Computed values

Zr3Ti3GaSb2 (space group P-62m, hexagonal) / r²SCAN / D(E) averaged from about 0.4 eV below to about 0.4 eV above EF: 0.505 states/eV per atom
Ta2NbSb (space group P42/mmc, tetragonal) / OFR2 / D(E) averaged from about 0.4 eV below to about 0.4 eV above EF: 0.574 states/eV per atom
ordered BaMg0.5Zn1.5Si2 (space group P-4m2, tetragonal), Sr dopant on a Ba site (Sr(Ba)), site fraction 1/8 / PBEsol / D(E) averaged from about 0.4 eV below to about 0.4 eV above EF: 0.239 states/eV per atom
Ba6AgN (space group R-3, rhombohedral), neutral vacant Ag site (Va(Ag)), 32 atoms per supercell / r²SCAN / D(E) averaged from about 0.4 eV below to about 0.4 eV above EF: 1.130 states/eV per atom
PdAu5Cu8 (space group Cmmm, orthorhombic) / LDA / D(E) averaged from about 0.4 eV below to about 0.4 eV above EF: 0.288 states/eV per atom
VMo3Ga2C2 (space group P3m1, trigonal), neutral vacant Mo site (Va(Mo)) (site 2 of 3), 32 atoms per supercell / N12 (remark: doubtful: the average over energy may be far from the value at the Fermi level itself, and can even change the other way) / D(E) averaged from about 0.4 eV below to about 0.4 eV above EF: 0.591 states/eV per atom
ordered PtGe0.5Si0.5 (space group Pmma, orthorhombic), Ga dopant on a Ge site (Ga(Ge)), 25% Ga doping / optB88-vdW / D(E) averaged from about 0.4 eV below to about 0.4 eV above EF: 0.175 states/eV per atom
ordered Hf0.5Zr1.5N (space group P-3m1, trigonal), neutral vacant N site (Va(N)) (next to 6 Zr), 36 atoms per supercell / PBEsol / D(E) averaged from about 0.4 eV below to about 0.4 eV above EF: 0.741 states/eV per atom
TaNb2Ag6 (space group R-3m) / SOGGA / D(E) averaged from about 0.4 eV below to about 0.4 eV above EF: 0.368 states/eV per atom / E_mix (ref. NbAg2 and TaAg2, both P6/mmm): -0.493 meV atom⁻¹
diplatinum silicide (space group P31m, trigonal), W dopant on a Pt site (W(Pt)) (4-fold site), site fraction 1/18 / HSE06 / D(E) averaged from about 0.4 eV below to about 0.4 eV above EF: 0.269 states/eV per atom
BaPtSi3 (space group I4mm, tetragonal), Au dopant on a Pt site (Au(Pt)), site fraction 1/5 / AM05 / D(E) averaged from about 0.4 eV below to about 0.4 eV above EF: 0.324 states/eV per atom
Ag2GaAl4 (space group R-3m, rhombohedral), Pb dopant on an Ag site (Pb(Ag)), site fraction 1/8 / HSE06 / D(E) averaged from about 0.4 eV below to about 0.4 eV above EF: 0.279 states/eV per atom